- a single Bi adatom on Cu(110): GGA-PBEsol (remark: the same calculation in r2SCAN+rVV10 missed its lab check on metal adatoms) adsorption energy from the free atom (negative if bound) -4.073 eV